Simulation summary

HSE06-D3(BJ)//r²SCAN+rVV10 run on amorphous SiO2 with 4.1 OH groups per square nanometer, reaction O-H* + Si(nPr)(OMe)3 → O-Si(OMe)3* + C3H8 (first ligand exchange), 1.45 nm² cell (remark: r2SCAN+rVV10 missed its lab check on barriers; one patch of a glass that a learned potential made) finished: forward reaction barrier from the adsorbed state = 2.33 eV, apparent activation energy (TS relative to the separated reactants) = 0.79 eV, backward barrier from the adsorbed products = 3.33 eV, effective energy barrier including the desorption step (largest climb from any state to any later state) = 2.33 eV
rev-vdW-DF2//r²SCAN+rVV10 run on H-covered Si(001)-2×1 with rebonded SB steps, reaction H* + H* → H2(g) (recombinative desorption) at two neighbouring rebonded atoms at a step's foot (Si-H and Si-H), 4.73 nm² cell (remark: r2SCAN+rVV10 missed its lab check on barriers) finished: ΔE‡ = 2.10 eV, backward barrier from the adsorbed products = -0.10 eV, effective energy barrier including the desorption step (largest climb from any state to any later state) = 2.26 eV